First-principles data

BEEF-vdW gives AgAlSeSO8 [C2/m, #12] (C2/m ordered phase, 100% dissimilar pairs) (remark: doubtful: it includes the strain energy of another functional's geometry) an energy of formation of -1.31 eV per atom. MACE-MPA-0 (machine-learned potential) gives AuHg2GaTe4 [I-4] (remark: without LO-TO splitting) a top optical phonon of 165 cm⁻¹.